Calculated properties

formula & symmetry & case & functional & result \\
\hline
CsCNO & Pnma & (100) surface, 7.8 Å film & PBEsol & ionization potential 5.71 eV \\
Ca$_2$NI & R$\bar{3}$m & (11$\bar{2}$0) facet, 5.6 Å film & HSE06@PBE & calculated E$_g$ (direct) 1.633 eV \\
NiCuSi & F$\bar{4}$3m & (110) facet, 5.7 Å film & PBEsol & N(E) within ~0.2 eV of E$_F$ 0.584 states/eV per atom \\
Ba$_3$In$_2$O$_6$ & I4/mmm & (101) facet, 12.3 Å film & rSCAN & ionization potential 4.66 eV \\
Hg$_3$SeTe$_2$ & P3m1 & (11$\bar{2}$0) facet, 6.8 Å film & PBEsol & electron affinity χ 4.30 eV \\
Cd3ZnO4 & C2/m & (010) surface, 8.2 Å film & PBE & surface energy 1.09 J m-2 \\
PtPdGeSi & P2$_1$/m & (010) facet, 7.2 Å film & PBEsol & mean nearest-neighbor separation 2.406 angstrom; slab thickness d between the centres of the outermost atoms 5.686 angstrom; smallest interatomic separation 2.362 angstrom \\
Cd$_2$HgS$_2$Te & P3m1 & neutral Te antisite on the Hg site, 24-atom cell & HSE06 & calculated width of the largest electronic gap close to E$_F$ 0.554 eV; calculated gap between the highest occupied and lowest unoccupied levels 0.554 eV \\